Formula, Case, Functional, Carbon-13 contact hyperfine coupling [MHz], Anisotropic ¹³C HFC A_aniso (A∥ = A_iso + 2A_aniso) [MHz], Voronoi atomic spin population ρ [electrons]
4H-SiC, "Si on the C site paired with C-site F, 4H polytype, charge 0, spin 1/2, on the quasi-cubic site of C and the quasi-cubic site of C, about C1 symmetry, nucleus: C with 4 Si at 1.86 to 1.91 Å, 4.98 Å from the atom with the most spin", DD-PBE0 on HSE06 geometries, 31.1, 4.84, 0.044